DFT results

We ran rev-vdW-DF2 on TiSe₃ (P2₁/m) and found that its density is 5.55 g/cm³, its energy above competing phases is 8 meV/atom and its states at Fermi level is 0.26 per eV per atom.
We ran HSE on Pd₁₆Se₇ (I4̄3m) and found that its density is 9.53 g/cm³ and its energy above competing phases is 26 meV/atom.
When Lu₂Se₂S (R3̄m) is calculated with rev-vdW-DF2, the density is 7.07 g/cm³ and the energy above competing phases is 87 meV/atom.
When KTi₉Sn₂Bi₃ (C2/m) is calculated with r²SCAN+rVV10, the density is 6.87 g/cm³, the cohesive energy is 4.34 eV/atom and the states at Fermi level is 0.606 per eV per atom.
We ran r²SCAN on Nb5WOs2 (P-4m2) and found that its density is 12.73 g/cm³, its energy above competing phases is 0 meV/atom, its cohesive energy is 7.31 eV/atom and its states at Fermi level is 0.44 per eV per atom.
We ran r²SCAN on ScIn₇Ge₇O₂₄(CO₄) (P1) and found that its density is 5.51 g/cm³, its energy above competing phases is 47 meV/atom and its cohesive energy is 4.92 eV/atom.
We ran r²SCAN on ordered Sr₂Zr₁.₅Ti₁.₅O₈ (I4̄m2) and found that its density is 5.07 g/cm³ and its cohesive energy is 6.72 eV/atom.
When MgFe2O4 (R-3m) is calculated with r²SCAN+U, the density is 4.21 g/cm³ and the energy above competing phases is 115 meV/atom. Experiment gives MgFe2O4 (spinel, Fd-3m) a density of 4.55 g/cm³ (X-ray density).